{"compound": "β-Si3N4", "space_group": "P63/m", "system": "vacancy of Si next to interstitial O, charge -3, spin 1/2, about Cs symmetry, nucleus: Si with 4 N at 1.62 to 1.79 Å, 4.82 Å from the atom with the most spin", "method": "r2SCAN on HSE06 geometries", "remark": "the isotropic part lacks core polarization", "isotropic part of the ²⁹Si hyperfine tensor [MHz]": -3.19, "silicon-29 dipolar hyperfine coupling constant (A∥ − A_iso)/2 [MHz]": -0.46}
{"compound": "diamond cubic silicon", "system": "nearest-neighbor Zn_Si–V_Si pair, charge -1, spin 1/2, about Cs symmetry, nucleus: Si with 3 Si at 2.36 to 2.41 Å and 1 Zn at 2.76 Å, 3.62 Å from the atom with the most spin, mean of 2 alike", "method": "DD-PBE0 on HSE06 geometries", "remark": "rough, as it's sensitive to the k-mesh; the isotropic part lacks core polarization", "isotropic part of the ²⁹Si hyperfine tensor [MHz]": -60.1, "silicon-29 dipolar hyperfine coupling constant (A∥ − A_iso)/2 [MHz]": -5.10}
{"compound": "zinc-blende SiGe", "system": "F_i, an ordered alloy, charge 0, spin 1/2, about Cs symmetry, nucleus: Si with 4 Ge at 2.38 to 2.40 Å, 5.51 Å from the atom with the most spin", "method": "r2SCAN on HSE06 geometries", "remark": "this charge is never the stable one; the isotropic part lacks core polarization", "isotropic part of the ²⁹Si hyperfine tensor [MHz]": -35.2, "silicon-29 dipolar hyperfine coupling constant (A∥ − A_iso)/2 [MHz]": -2.69}
{"compound": "alpha-quartz silica", "space_group": "P3221", "system": "Sb_Si, charge 0, spin 1/2, about C1 symmetry, nucleus: Si with 4 O at 1.61 to 1.62 Å, 3.34 Å from the atom with the most spin", "method": "DD-PBE0 on HSE06 geometries", "remark": "the isotropic part lacks core polarization", "isotropic part of the ²⁹Si hyperfine tensor [MHz]": -12.4, "silicon-29 dipolar hyperfine coupling constant (A∥ − A_iso)/2 [MHz]": -0.93}
{"compound": "sinoite (disilicon dinitride oxide)", "system": "Ti_Si, charge -2, spin 1, about C1 symmetry, nucleus: Si with 3 N at 1.64 to 1.76 Å and 1 O at 1.65 Å, 2.98 Å from the atom with the most spin, mean of 2 alike", "method": "r2SCAN on HSE06 geometries", "remark": "this charge is never the stable one; the ground state is unsure; the isotropic part lacks core polarization", "isotropic part of the ²⁹Si hyperfine tensor [MHz]": -12.9, "silicon-29 dipolar hyperfine coupling constant (A∥ − A_iso)/2 [MHz]": 0.60}
{"compound": "3C-silicon carbide", "space_group": "F-43m", "system": "V_C, 3C polytype, charge +1, spin 1/2, about Cs symmetry, nucleus: Si with 4 C at 1.87 to 1.88 Å, 4.5 Å from the atom with the most spin, mean of 4 alike", "method": "PBEsol on HSE06 geometries", "remark": "not a gapped ground state in this method; the isotropic part lacks core polarization", "isotropic part of the ²⁹Si hyperfine tensor [MHz]": -4.00, "silicon-29 dipolar hyperfine coupling constant (A∥ − A_iso)/2 [MHz]": -0.39}